First-principles data

Calculations on diffusion of Pd along the Σ11 (113)[1-10] symmetric tilt GB in fcc Rh with GGA-PBEsol (remark: the same calculation in r2SCAN missed its lab check) yield an energy of the substitutional Pd above the most stable state of Pd there of 0.00 eV and an energy of the pair of substitutional Pd and a vacancy on Rh sites above the most stable state of Pd there of 1.63 eV.